Computed values

Within AM05, InY2N in P63/mmc, #194 is found to have a N(E) within ~0.2 eV of EF of 0.598 states/eV per atom. Within LDA, ZnHf2La in P4/mmm, #123 is found to have a N(E) within ~0.2 eV of EF of 0.769 states/eV per atom and a ⟨vF⟩ of 3.167 10⁵ m/s. Al2Ni3Ca in P6/mmm, #191 (under 4 GPa pressure) was studied in r²SCAN (remark: doubtful), where its N(E) within ~0.2 eV of EF equals 0.371 states/eV per atom. CuTaGe2 in P4/nmm, #129 was studied in optB88-vdW, where its N(E) within ~0.2 eV of EF equals 0.265 states/eV per atom. Within r²SCAN+rVV10, CuCo2Mg3 in Cmmm, #65 is found to have a N(E) within ~0.2 eV of EF of 0.418 states/eV per atom. Sn2Au2LaBa in P-3m1, #164 (+1.5% uniaxial deformation along [0001], cell otherwise fixed) was studied in r²SCAN, where its N(E) within ~0.2 eV of EF equals 0.646 states/eV per atom, its energy relative to the unstrained structure equals 1.304 meV atom⁻¹ and its tension-positive uniaxial stress equals 0.789 GPa. Within r²SCAN+SOC, Mo2TaVC2 in Cm is found to have a N(E) within ~0.2 eV of EF of 0.599 states/eV per atom. Within mBEEF, In3MgBa in I-4m2, #119 is found to have a N(E) within ~0.2 eV of EF of 0.324 states/eV per atom. Within r²SCAN, Cu3Ir4 in R3, #146 (under 10 GPa pressure) is found to have a N(E) within ~0.2 eV of EF of 0.882 states/eV per atom. TiGeTe in P4/nmm, #129 (same cell size and shape as HfGeTe) was studied in PBEsol+SOC, where its N(E) within ~0.2 eV of EF equals 0.436 states/eV per atom. Within HSE06, V2CGe in R3m, #160 is found to have a N(E) within ~0.2 eV of EF of 0.451 states/eV per atom and a ⟨vF⟩ of 3.113 10⁵ m/s. Within rev-vdW-DF2, ScRh2PtB in P4/mmm is found to have a N(E) within ~0.2 eV of EF of 0.062 states/eV per atom, a G_Hill of 87.94 GPa, a VRH Young's modulus of 231.2 GPa, a single-crystal elastic constant C11 of 366.7 GPa, a single-crystal elastic constant C12 of 131.3 GPa and a single-crystal elastic constant C13 of 115.6 GPa. CoNb2 in I4/mcm, #140 was studied in r²SCAN, where its N(E) within ~0.2 eV of EF equals 0.862 states/eV per atom. Within r²SCAN+rVV10, Sr2LaNi in P4mm is found to have a N(E) within ~0.2 eV of EF of 0.987 states/eV per atom and a ⟨vF⟩ of 2.593 10⁵ m/s. CuIrTi in Cmcm, #63 (same cell size and shape as ZrIrCu) was studied in r²SCAN, where its N(E) within ~0.2 eV of EF equals 0.739 states/eV per atom. TiCu2Ge in P4/mmm was studied in vdW-DF-cx, where its N(E) within ~0.2 eV of EF equals 0.614 states/eV per atom and its ⟨vF⟩ equals 3.480 10⁵ m/s.